Simulation summary

Within PBE0-D3(BJ), the gas-phase reaction TiF4 + SiH4 → TiHF3 + SiH3F (remark: not checked against measurements) is found to have a ΔH$_{rxn}$ at 298 K of 82.8 kJ/mol and an entropy of reaction at 298 K and 1 bar of 27 J/(mol K). interstitial H at the interfaces of SiO$_{2}$ with both polar surfaces of 4H-SiC (4.7 Å into the 4H-SiC from interface 2, the C face, (000-1), of 4H-SiC against SiO2, bonded to 1 C + 1 Si at charge +1, bonded to 3 Si at charge -1) was studied in HISS (remark: one site in one model; a metastable level in HSE06; the same calculation in HSE06 missed its lab check), where its ε(+1/0) − E$_{VBM}$, 4H-SiC equals 2.75 eV and its ε(0/-1) − E$_{VBM}$, 4H-SiC equals 1.52 eV. Within PBEsol, Ti replacing Al in Ni$_{2}$Al$_{3}$ (space group P-3m1) (Al (1a) site) (remark: not checked against measurements) is found to have a ΔE$_{f}$ relative to the most stable Ti site (Ni-rich limit set by E$_{f}$ = 0 for a native defect) of 0.31 eV, a ΔE$_{f}$ relative to the most stable Ti site (Al-rich limit set by E$_{f}$ = 0 for a native defect) of 0.92 eV and a formation energy relative to the most stable Ti site, at the midpoint of the chemical potential range of 0.61 eV. A freestanding (001) thin film (t = 0.59 nm) of NbAs (niobium arsenide) (space group I4$_{1}$md) (non-symmetric slab, 4 layers of atoms, niobium-terminated upper face decorated with ordered hydrogen adatoms (8.3 nm⁻²), at 300 K, current parallel to the less resistive <100> axis in the film plane) was studied in PBEsol + non-self-consistent spin-orbit coupling on rescaled r2SCAN geometries (remark: not checked against measurements; functionals differ widely on its moments), where its ballistic conductance per unit width at E − E$_{F}$ = -0.2 eV equals 4.20 G₀/nm, its ballistic conductance per unit width at E − E$_{F}$ = -0.1 eV equals 5.14 G₀/nm, its ballistic conductance per unit width at E − E$_{F}$ = +0.1 eV equals 4.16 G₀/nm and its ballistic conductance per unit width at E − E$_{F}$ = +0.2 eV equals 2.75 G₀/nm. Within HSE06 on r2SCAN+rVV10 geometries, zinc blende Al0.67Sc0.33N with Ge on 6.25% of the cation sites and compensating vacancies on 2.08% of the cation sites (stress-free, one quasi-random Al28Sc16Ge3N48 cell) (remark: not checked against measurements) is found to have a valence band offset relative to the wurtzite phase (anion-aligned) of 0.22 eV and an E$_{CBM}$ − E$_{CBM}$(wurtzite), aligned at the anions of -0.62 eV. Within PBE0-D3(BJ), the gas-phase reaction LaCl3 + H2O → LaCl2(OH) + HCl (remark: not checked against measurements) is found to have a ΔH$_{rxn}$ at 298 K of 44.8 kJ/mol and an entropy of reaction at 298 K and 1 bar of 7 J/(mol K). Within r²SCAN, HfO$_{2}$ with the monoclinic P21/c structure and dual cation substitution by Lu (12.5%) and Nb (12.5%) (zero pressure, one Hf$_{24}$Lu$_{4}$Nb$_{4}$O$_{64}$ SQS) (remark: not checked against measurements) is found to have a direction-averaged optical permittivity of 4.72. Within rev-vdW-DF2, O* + NH* → N* + OH* on Ru(10-11) (remark: this method missed its lab check) is found to have a reaction barrier referenced to the separately adsorbed reactants of 1.43 eV. Within r²SCAN, B replacing O in tetragonal barium titanate (substitutional site 1b, coordination number 2 with Ti ligands, mean bond length at the site 2.05 Å) (remark: the perfect host is probably unstable at 0 K; this charge state isn't settled) is found to have a minimum B–O interatomic distance in charge state +5 of 1.37 angstrom, a Δr(B) from the lattice site, q = +5 of 2.49 angstrom, a minimum B–Ti interatomic distance in charge state -2 of 2.06 angstrom, a Δr(B) from the lattice site, q = -2 of 0.09 angstrom, a minimum B–Ti interatomic distance in charge state -3 of 2.02 angstrom and a Δr(B) from the lattice site, q = -3 of 0.09 angstrom. The reaction [C4H10N]* + Ru(EtCp)2 → EtCp* + [C4H10N]Ru(EtCp) (Ru(EtCp)2 = bis(ethylcyclopentadienyl)ruthenium) at a full inhibitor layer of butylamine (bound by BuNH2 → C4H10N* + ½ H2; 6.1 per nm²) on bare Cu(111) (1.48 nm² cell, gas at 10 Pa) was studied in transition-state theory on optB88-vdW//r2SCAN+rVV10 (remark: not checked against measurements; a surface atom is drawn up, over an unknown barrier; an inhibitor lifts off the surface, over an unknown barrier; from a constrained structure, not a true saddle; with estimated vibrations), where its base-10 logarithm of the unimolecular rate constant from the adsorbed state in s⁻¹ at 250 °C equals -37.7. Within r2SCAN+rVV10, one CO molecule in amorphous SiO2 of low density (at one cell's bottleneck, in a ring of 9 Si and 9 O atoms, centred 2.6 Å from the nearest atom of the undisturbed glass, closest contact C to O 2.75 Å) (remark: the glass is a bond-switching model) is found to have a diffusion jump length λ of 4.7 angstrom, a max. net displacement of a matrix atom in the diffusion jump of 0.0 angstrom, a ΔE‡ for that one hop from the shallower to the deeper site (coarser settings) of 0.18 eV and a hopping barrier for that one jump from its deeper minimum, using coarser settings of 0.19 eV. An In atom (with a share of the trapped electrons; neighbours O at 2.10, 2.13 and 2.25 Å; nearest metal In at 3.03 Å; 3.24 Å from the defect) at an O vacancy holding one H (charge -1; as H on metal; the missing O was bonded to 2 Ga and 2 Zn; nearest metals Ga at 1.8 Å, Zn at 2.5 Å, Ga at 2.9 Å, In at 3.3 Å and Zn at 3.5 Å) in amorphous InGaZnO4 of low density (5.24 g/cm³) was studied in r2SCAN ΔSCF (remark: not checked against measurements; a learned potential made the glass; it may ionize in a larger cell; metals trap two of the electrons, and in HSE06 such forms are almost never as stable as charge +1; includes a lasting rearrangement of the glass; without the cell's charged background, about 0.2 eV higher per unit of positive charge), where its In 3d XPS binding energy shift vs. the mean over In atoms in the defect-free film equals -1.05 eV.